Computed values

Task: estimate the rev-vdW-DF2 result for CH₂ on Ru(10-15).
Answer: shortest C–Ru bond length between adsorbate and surface 2.07 Å, shortest H–Ru bond length between adsorbate and surface 1.94 Å and maximum C–H bond distance in the adsorbate 1.18 Å